Simulation summary

- adsorbed CH₂CHCHCH₂ on the (101̄5) surface of ruthenium, 1.35 nm² cell: r²SCAN+rVV10//rev-vdW-DF2 (remark: at best metastable in rev-vdW-DF2; a forced packing, past saturation) mean adsorption energy per adsorbate at 5.2 per nm² (negative values mean binding) -1.51 eV
- adsorbed C₂H₄ on the (111) surface of rhodium, 1.01 nm² cell: RPBE//rev-vdW-DF2 (remark: a forced packing, past saturation) mean adsorption energy per adsorbate at 7.0 per nm² (negative values mean binding) 0.29 eV, mean adsorption energy per adsorbate at 7.9 per nm² (negative values mean binding) 0.89 eV
- an adlayer of AlCl on Mo(110), 1.12 nm² cell: r²SCAN+rVV10//rev-vdW-DF2 (remark: not checked against measurements; lies above a mixture of thinner and denser layers in rev-vdW-DF2) mean adsorption energy per adsorbate at 3.6 per nm² (negative values mean binding) -3.38 eV
- adsorbed CO on the (111) surface of iridium, 1.03 nm² cell: rev-vdW-DF2 mean adsorption energy per adsorbate at 13.6 per nm² (negative values mean binding) -1.65 eV, mean adsorption energy per adsorbate at 15.5 per nm² (negative values mean binding) -1.50 eV
- adsorbed CH₃ on the (110) surface of tungsten, 1.14 nm² cell: r²SCAN+rVV10//rev-vdW-DF2 mean adsorption energy per adsorbate at 12.3 per nm² (negative values mean binding) -1.65 eV
- adsorbed CH₃ on the (111) surface of nickel, 0.85 nm² cell: RPBE//rev-vdW-DF2 (remark: not checked against measurements) mean adsorption energy per adsorbate at 9.4 per nm² (negative values mean binding) -1.08 eV, mean adsorption energy per adsorbate at 10.6 per nm² (negative values mean binding) -0.87 eV
- an adlayer of CO on Mo/Si-terminated tetragonal MoSi2(110), 1.25 nm² cell: r²SCAN+rVV10//rev-vdW-DF2 (remark: not checked against measurements; a forced packing, past saturation) mean adsorption energy per adsorbate at 12.0 per nm² (negative values mean binding) -1.14 eV, mean adsorption energy per adsorbate at 13.6 per nm² (negative values mean binding) -0.94 eV, mean adsorption energy per adsorbate at 16.8 per nm² (negative values mean binding) -0.60 eV
- layer of adsorbed NO on Si/Ti-terminated C54-phase TiSi₂(131) (lattice parameters a < b < c), 1.11 nm² cell: rev-vdW-DF2 (remark: not checked against measurements; lies above a mixture of thinner and denser layers in rev-vdW-DF2) mean adsorption energy per adsorbate at 4.5 per nm² (negative values mean binding) -3.09 eV
- adlayer of dmbd on Al-terminated RuAl(100), 1.61 nm² cell, dmbd: 2,3-dimethylbutadiene: rev-vdW-DF2 (remark: not checked against measurements) mean adsorption energy per adsorbate at 0.6 per nm² (negative values mean binding) -2.01 eV, mean adsorption energy per adsorbate at 1.2 per nm² (negative values mean binding) -2.05 eV, mean adsorption energy per adsorbate at 1.9 per nm² (negative values mean binding) -1.97 eV, mean adsorption energy per adsorbate at 2.5 per nm² (negative values mean binding) -1.85 eV
- AlF(ads) on RhAl(110), mixed Al–Rh termination, 1.01 nm² cell: optB88-vdW//rev-vdW-DF2 (remark: not checked against measurements; the surface itself rearranges; at best metastable in rev-vdW-DF2) mean adsorption energy per adsorbate at 13.8 per nm² (negative values mean binding) -2.06 eV
- an adlayer of AlF on Al-terminated Al3Ti(110), 1.4 nm² cell: RPBE//rev-vdW-DF2 (remark: not checked against measurements; lies above a mixture of thinner and denser layers in rev-vdW-DF2) mean adsorption energy per adsorbate at 4.3 per nm² (negative values mean binding) -1.63 eV